Calculated properties

- chalcostibite CuSbS2 (space group Pnma), at 4 GPa: HSE06 calculated band gap 1.6 eV; vs measured: CuSbS2 (Pnma): band gap = 1.5 eV (direct, p-type)
- ReB2 (space group P63/mmc): HSE06 calculated band gap 0.0 eV